Calculated properties

compound	symmetry	system	functional	remark	result
tetragonal MgB₂S₄	I4/m	(101) slab, 12.3 Å film	r²SCAN+D3(BJ)-ATM	-	IP 6.4 eV
orthorhombic AgZn₄	Immm	(001) slab, 6.8 Å film	OFR2	doubtful: it includes the strain energy of another functional's geometry	surface energy per unit area 1.2 J m⁻²
monoclinic Zn₂ZrSn₃O₁₀	Cm	-	PBEsol	-	computed bandgap energy 1.7 eV
tetragonal ZnGa₅O₈	I-4m2	neutral V(Ga) (6-fold site), 28-atom cell	HSE06	-	N(E) within ~0.4 eV of EF 0.248 states/eV per atom
SnGeSe2	-	sheet	PBEsol	-	IP 4.3 eV
orthorhombic Ba₃MgGe₂	Ibam	(010) slab, 7.7 Å film	HSE12+SOC	doubtful: it includes the strain energy of another functional's geometry	surface energy per unit area 0.4 J m⁻²
tetragonal Zr₂Zn₃	P4/mbm	(100) slab, 12.9 Å film	v2-sregTM	-	WF 3.4 eV
trigonal SrRuFeO₆	P312	Os(Fe), 1 in 6	r²SCAN+rVV10	-	net μ_spin per cell 32 Bohr magnetons; highest spin magnetic moment among all atomic sites 2.437 Bohr magnetons
hexagonal Sc₂TeSe	P-6m2	(11-20) slab, 5.8 Å film	PET-OMat-S (machine-learned potential)	-	surface energy per unit area 0.7 J m⁻²
D019 WIr₃	-	Pd(Ir), 1 in 18	rev-vdW-DF2	-	N(E) within ~0.4 eV of EF 0.609 states/eV per atom
CrIr2Rh	Ama2	(100) surface, 8.5 Å film	MS-B86bl	-	magnetic moment per atom 0.4 Bohr magnetons per atom
monoclinic Ta₅Nb₃C₄	Cm	-	PBEsol	-	N(E) within ~0.4 eV of EF 0.356 states/eV per atom
MgPSe3	-	sheet	SevenNet-l3i5 (machine-learned potential)	-	formation energy per atom -0.6 eV/atom
monoclinic W₂Mo₂S₅Te₃	Pm	neutral V(Te) (site 2 of 3), 24-atom cell, from the pure elements	rev-vdW-DF2	doubtful: it includes the strain energy of another functional's geometry	E_form 2.4 eV
rhombohedral Zn₃Ga₂Se₆	R3	S(Se) (site 1 of 4), 1 in 18	r2SCAN	-	a-axis lattice constant 6.844 Å; cell length c 19.30 Å; doped-site bond distance d_avg, averaged over the 4 nearest neighbours 2.374 Å; change in average atomic volume -1.004 %
tetragonal La₂PdGa	P4/mmm	(110) slab, 10.3 Å film	TASK	doubtful	N(E) within ~0.2 eV of EF 0.554 states/eV per atom